{"compound": "Na2CoH5", "space_group": "P4/mmm, #123", "method": "DFT-r2SCAN", "D_calc [g/cm^3]": 2.23, "cohesive energy of the solid [eV/atom]": 2.55}
{"compound": "NiMnI2", "space_group": "R3m, #160", "method": "r2SCAN+rVV10", "D_calc [g/cm^3]": 5.94, "decomposition energy ΔE_d (compound minus competing phases) [meV/atom]": 417, "cohesive energy of the solid [eV/atom]": 3.01}
{"compound": "EuIr2P2", "space_group": "P4/nmm", "method": "DFT-r2SCAN", "D_calc [g/cm^3]": 12.04, "decomposition energy ΔE_d (compound minus competing phases) [meV/atom]": 86, "cohesive energy of the solid [eV/atom]": 5.64, "total DOS at the Fermi energy [per eV per atom]": 0.45}
{"compound": "NaSiH3", "space_group": "R3m", "method": "DFT-r2SCAN", "D_calc [g/cm^3]": 1.24, "decomposition energy ΔE_d (compound minus competing phases) [meV/atom]": 74, "cohesive energy of the solid [eV/atom]": 2.60}
{"compound": "Rh2CuSi", "space_group": "Fm-3m, #225", "method": "DFT-r2SCAN", "D_calc [g/cm^3]": 9.92, "decomposition energy ΔE_d (compound minus competing phases) [meV/atom]": -13, "cohesive energy of the solid [eV/atom]": 5.44, "total DOS at the Fermi energy [per eV per atom]": 0.34}
{"compound": "GdCrB4", "space_group": "Cmmm, #65", "method": "DFT-r2SCAN", "D_calc [g/cm^3]": 6.98, "cohesive energy of the solid [eV/atom]": 6.03, "total DOS at the Fermi energy [per eV per atom]": 0.04}
{"compound": "Heusler ScPd2Al", "space_group": "Fm-3m", "method": "DFT-r2SCAN", "D_calc [g/cm^3]": 7.41, "decomposition energy ΔE_d (compound minus competing phases) [meV/atom]": -34, "total DOS at the Fermi energy [per eV per atom]": 0.46}
{"compound": "Na2CuCl4", "space_group": "C2/m, #12", "method": "DFT-r2SCAN", "D_calc [g/cm^3]": 2.51, "decomposition energy ΔE_d (compound minus competing phases) [meV/atom]": 15, "cohesive energy of the solid [eV/atom]": 3.11}
{"compound": "Cs2CaYbF6", "space_group": "Fm-3m, #225", "method": "DFT-PBE", "D_calc [g/cm^3]": 4.98, "decomposition energy ΔE_d (compound minus competing phases) [meV/atom]": 1, "cohesive energy of the solid [eV/atom]": 4.57, "total DOS at the Fermi energy [per eV per atom]": 0.22}
{"compound": "AuInS2", "space_group": "R-3m, #166", "method": "r2SCAN+rVV10", "D_calc [g/cm^3]": 6.67, "cohesive energy of the solid [eV/atom]": 3.66}
{"compound": "NaInTe2", "space_group": "R-3m, #166", "method": "r2SCAN+rVV10", "D_calc [g/cm^3]": 5.49, "decomposition energy ΔE_d (compound minus competing phases) [meV/atom]": 33, "cohesive energy of the solid [eV/atom]": 2.89}
{"compound": "BiInSe2", "space_group": "R-3m", "method": "r2SCAN+rVV10", "D_calc [g/cm^3]": 7.03, "decomposition energy ΔE_d (compound minus competing phases) [meV/atom]": 81, "cohesive energy of the solid [eV/atom]": 3.09}
{"compound": "KNaO", "space_group": "C2/m, #12", "method": "DFT-r2SCAN", "D_calc [g/cm^3]": 2.45, "decomposition energy ΔE_d (compound minus competing phases) [meV/atom]": 58, "cohesive energy of the solid [eV/atom]": 2.79}
{"compound": "BeCrCl4", "space_group": "I4/mcm, #140", "method": "r2SCAN+U+rVV10", "D_calc [g/cm^3]": 2.09, "decomposition energy ΔE_d (compound minus competing phases) [meV/atom]": 72}
{"compound": "DyTmCO", "space_group": "R3m, #160", "method": "DFT-r2SCAN", "D_calc [g/cm^3]": 10.09, "total DOS at the Fermi energy [per eV per atom]": 0.027}
{"compound": "RbKO", "space_group": "R-3m, #166", "method": "vdW-DF3-opt2", "D_calc [g/cm^3]": 3.33, "decomposition energy ΔE_d (compound minus competing phases) [meV/atom]": 4}
{"compound": "Ba6EuTe7", "space_group": "R-3, #148", "method": "DFT-PBE", "D_calc [g/cm^3]": 5.18, "decomposition energy ΔE_d (compound minus competing phases) [meV/atom]": 11, "cohesive energy of the solid [eV/atom]": 3.94}
{"compound": "tetragonal Co2NiGa", "space_group": "I4/mmm, #139", "method": "DFT-r2SCAN", "D_calc [g/cm^3]": 8.93, "decomposition energy ΔE_d (compound minus competing phases) [meV/atom]": 94}
{"compound": "SrBeSi2N4", "space_group": "P-62c, #190", "method": "DFT-r2SCAN", "D_calc [g/cm^3]": 3.60, "decomposition energy ΔE_d (compound minus competing phases) [meV/atom]": -49, "cohesive energy of the solid [eV/atom]": 5.70}
{"compound": "Sc2Zr3Si3C", "space_group": "P63/mcm, #193", "method": "DFT-r2SCAN", "D_calc [g/cm^3]": 4.91, "decomposition energy ΔE_d (compound minus competing phases) [meV/atom]": 18, "cohesive energy of the solid [eV/atom]": 6.09, "total DOS at the Fermi energy [per eV per atom]": 0.42}
{"compound": "Mn4Bi3As", "space_group": "P-6m2, #187", "method": "DFT-r2SCAN", "D_calc [g/cm^3]": 8.44, "decomposition energy ΔE_d (compound minus competing phases) [meV/atom]": 60, "cohesive energy of the solid [eV/atom]": 2.93, "total DOS at the Fermi energy [per eV per atom]": 0.33}
{"compound": "ScAl3O3N2", "space_group": "R3m", "method": "DFT-PBE", "D_calc [g/cm^3]": 3.50, "decomposition energy ΔE_d (compound minus competing phases) [meV/atom]": 34, "cohesive energy of the solid [eV/atom]": 6.20}
{"compound": "Ta11W3Pd2Se2", "space_group": "P4mm, #99", "method": "r2SCAN+rVV10", "D_calc [g/cm^3]": 15.43, "decomposition energy ΔE_d (compound minus competing phases) [meV/atom]": 6, "cohesive energy of the solid [eV/atom]": 7.59, "total DOS at the Fermi energy [per eV per atom]": 0.49}
{"compound": "MnSnO2(OH)2", "space_group": "Pc, #7", "method": "r2SCAN+rVV10", "D_calc [g/cm^3]": 4.76, "decomposition energy ΔE_d (compound minus competing phases) [meV/atom]": 47, "cohesive energy of the solid [eV/atom]": 4.46}
{"compound": "KBi2Te3", "space_group": "P-3m1, #164", "method": "DFT-r2SCAN", "D_calc [g/cm^3]": 6.34, "decomposition energy ΔE_d (compound minus competing phases) [meV/atom]": 94, "cohesive energy of the solid [eV/atom]": 2.51, "total DOS at the Fermi energy [per eV per atom]": 0.46}
{"compound": "HfAuAl", "space_group": "P3m1", "method": "DFT-r2SCAN", "D_calc [g/cm^3]": 11.49, "cohesive energy of the solid [eV/atom]": 5.03, "total DOS at the Fermi energy [per eV per atom]": 0.26}
{"compound": "CsRuO3", "space_group": "P-6m2, #187", "method": "r2SCAN+rVV10", "D_calc [g/cm^3]": 5.43, "cohesive energy of the solid [eV/atom]": 4.60}
{"compound": "anti-PbCl2-type Cs2S", "method": "r2SCAN+rVV10", "D_calc [g/cm^3]": 4.23, "decomposition energy ΔE_d (compound minus competing phases) [meV/atom]": -170, "cohesive energy of the solid [eV/atom]": 2.82, "expt.": "density = 4.15 g/cm³ (pycnometric), cohesive energy = 188.6 kcal/mol (experimental atomization energy per formula unit)"}
{"compound": "HIClO", "space_group": "P-1", "method": "r2SCAN+D4", "D_calc [g/cm^3]": 3.30, "decomposition energy ΔE_d (compound minus competing phases) [meV/atom]": 237}
{"compound": "Ni3O4", "space_group": "I4/mmm, #139", "method": "r2SCAN+U", "D_calc [g/cm^3]": 6.01, "decomposition energy ΔE_d (compound minus competing phases) [meV/atom]": 188, "total DOS at the Fermi energy [per eV per atom]": 0.35}
{"compound": "Zr3Ge", "space_group": "Cmcm, #63", "method": "DFT-r2SCAN", "D_calc [g/cm^3]": 6.75, "decomposition energy ΔE_d (compound minus competing phases) [meV/atom]": 56, "cohesive energy of the solid [eV/atom]": 5.79, "total DOS at the Fermi energy [per eV per atom]": 0.93}
{"compound": "B2O3-II", "method": "r2SCAN+rVV10", "D_calc [g/cm^3]": 3.13, "decomposition energy ΔE_d (compound minus competing phases) [meV/atom]": -1607, "cohesive energy of the solid [eV/atom]": 6.81, "expt.": "density = 3.11 g/cm³ (B2O3-II); B2O3 (phase not stated): cohesive energy = 3145.7 kJ/mol, or 6.5206 eV per atom (298 K, enthalpy of atomisation at 298.15 K)"}